DFT results

Calculations on LiICl2 [P6_3/mmc] (P = 2 GPa) with N12-SX yield a computed energy band gap of 1.83 eV.